First-principles data

Formula & System & Functional & Remark & Result \\
\hline
a-InGaZnO4 cooled at a rate of 3 × 10¹² K/s & In atom (neighbours O at 2.04, 2.07, 2.10, 2.24, 2.30 and 2.62 Å; nearest metal Ga at 2.95 Å; 3.1 Å from the defect) at interstitial H (charge +1; as a hydroxyl; nearest metals Ga at 2.5 Å, In at 2.7 Å, Ga at 2.9 Å, In at 3.1 Å and Zn at 3.1 Å) & LAK on r2SCAN geometries & such values missed their lab check, which had only other elements; a learned potential made the glass & quadrupole coupling C_Q of ¹¹⁵In 296 MHz; field-gradient asymmetry η 0.71 \\
amorphous 2:3:1 indium-gallium-zinc oxide & In atom (bonded to 6 O; 2.82 Å from the defect) at an O vacancy holding two H (charge +2; as one H on metal and a hydroxyl; the missing O was bonded to 2 In and 1 Ga; nearest metals Ga at 1.8 Å, In at 2.1 Å, In at 2.5 Å, Ga at 2.9 Å and Zn at 3.1 Å) & HSE06 on r2SCAN geometries & such values missed their lab check, which had only other elements; a learned potential made the glass & quadrupole coupling C_Q of ¹¹⁵In 225 MHz \\